DFT-PBEsol gives Ag substituting for Ni in NiMg (space group Pm-3m) (1 in 16) a density of states within about 0.4 eV of the Fermi energy of 0.493 states/eV per atom.
DFT-PBE gives NbHfO4 (space group P-4m2) (remark: doubtful) a density of states within about 0.4 eV of the Fermi energy of 0.516 states/eV per atom.
DFT-r2SCAN gives ordered Zr0.25Ti0.75Si0.75Ge0.25 (space group Pm) a density of states within about 0.4 eV of the Fermi energy of 0.351 states/eV per atom.
PW91 predicts that MoTaN2 (space group P3m1) has a density of states within about 0.4 eV of the Fermi energy of 0.323 states/eV per atom.
DFT (LDA) gives InBi2SbTe6 (space group Cm) a density of states within about 0.4 eV of the Fermi energy of 0.183 states/eV per atom.
DFT-r2SCAN predicts that O substituting for N (site 2 of 3) in HfZrTiN3 (space group C2) (1 in 15) has a density of states within about 0.4 eV of the Fermi energy of 0.385 states/eV per atom.
DFT (LDA) predicts that ordered GaAs0.25Sb0.75 (space group R3m) has a density of states within about 0.4 eV of the Fermi energy of 0.043 states/eV per atom.
PBE+D3(BJ) gives a neutral S interstitial in HfSSe (space group P-6m2) (24-atom cell) a density of states within about 0.4 eV of the Fermi energy of 0.158 states/eV per atom.
PBE+rVV10L predicts that Sn3TiS4TeSe3 (space group R3m) has a density of states within about 0.4 eV of the Fermi energy of 0.324 states/eV per atom.
DFT-PBEsol gives a Fe substitutional on Ru in RuIr (space group R-3m) (substituted fraction x = 1/16) a density of states within about 0.4 eV of the Fermi energy of 0.949 states/eV per atom, a spin polarization near E_F of 0.24 %, a net μ_spin per cell of 1.907 μB and a largest on-site spin moment of 2.093 μB.
DFT (LDA) predicts that In4Ag3 (space group Amm2) has a density of states within about 0.4 eV of the Fermi energy of 0.325 states/eV per atom.
DFT-r2SCAN gives a Ga substitutional on Al in AlMgB4 (space group Immm) (substituted fraction x = 1/4) a density of states within about 0.4 eV of the Fermi energy of 0.134 states/eV per atom.
revPBE gives Ga2CaSb2 (space group R-3m) a density of states within about 0.4 eV of the Fermi energy of 0.081 states/eV per atom.
DFT-PBE gives an In substitutional on Sn in ordered Sn0.25Si0.25Ge0.5 (space group R3m) (substituted fraction x = 1/7) a density of states within about 0.4 eV of the Fermi energy of 0.125 states/eV per atom.
PBE+D3(BJ) gives a neutral S vacancy (site 3 of 4) in NbW2MoS8 (space group P-6m2) (36-atom cell) a density of states within about 0.4 eV of the Fermi energy of 0.203 states/eV per atom.
DFT-PBEsol gives a neutral N vacancy in Al2NP (space group R-3m) (28-atom cell) a density of states within about 0.4 eV of the Fermi energy of 0.321 states/eV per atom.
DFT-PBEsol gives Mn3SeTe2 (space group P-3m1) a density of states within about 0.4 eV of the Fermi energy of 0.692 states/eV per atom, a spin polarization near E_F of -32.50 % and a largest on-site spin moment of 3.941 μB.
r2SCAN+SOC predicts that Hf3Zr2N5 (space group C2/m) has a density of states within about 0.4 eV of the Fermi energy of 0.304 states/eV per atom.
DFT (LDA) predicts that a Bi substitutional on Si in FeB-type titanium monosilicide (with 12.5% bismuth) has a density of states within about 0.4 eV of the Fermi energy of 0.466 states/eV per atom.
PBE+D3(BJ) predicts that a neutral Te vacancy in InTe (space group Fm-3m) (32-atom cell) has a density of states within about 0.4 eV of the Fermi energy of 0.391 states/eV per atom.
DFT-r2SCAN gives a neutral vacant C site (next to 3 Nb and 1 Si) in NbSiC2 (space group R3m) (simulation box of 28 atoms) a density of states within about 0.4 eV of the Fermi energy of 0.338 states/eV per atom.
PBE+D3(BJ) gives a Sb substitutional on Ge (next to 1 C) in Ge2SiC (space group P3m1) (substituted fraction x = 1/18) a density of states within about 0.4 eV of the Fermi energy of 0.186 states/eV per atom.
AM05 gives a neutral vacant O site (next to 1 Nb and 2 Ti) in Ti2NbHfO8 (space group Pmmm) (simulation box of 36 atoms) a density of states within about 0.4 eV of the Fermi energy of 0.300 states/eV per atom.
GFN1-xTB (tight binding) predicts that a N substitutional on C in CSi7 (space group P-4m2) (substituted fraction x = 1/4) has a density of states within about 0.4 eV of the Fermi energy of 0.119 states/eV per atom.